Simulation summary

With our DFT code (PBE), we obtain for Pd/Ru(0001) at −0.2% strain, 190 °C an εd of -2.35 eV, a minimum energy change for swapping with a second-layer atom of 0.99 eV, a νM–CO (atop) of 440 cm^-1 and a coverage of CO of 0.45 ML. Calculations on a slab of platinum on palladium (111) subjected to −1 percent strain with our DFT code (PBE) yield an εd of -2.23 eV, a minimum energy change for swapping with a second-layer atom of 0.04 eV, an OH adsorption energy minus the scaling prediction of 0.34 eV and an oxygen reduction reaction (ORR) overpotential of 0.616 V. With VASP (RPBE), we obtain for Rh/Pd(111) at −1% strain an εd of -1.44 eV, a minimum energy change for swapping with a second-layer atom of -0.39 eV, an oxygen reduction reaction (ORR) overpotential of 1.40 V, a hydrogen overpotential of 0.36 V and a U_diss of 0.597 V. Calculations on a slab of palladium on iridium (111) subjected to −2 percent strain with RPBE yield an εd of -2.34 eV, a minimum energy change for swapping with a second-layer atom of 0.73 eV and an OH adsorption energy minus the scaling prediction of 0.07 eV.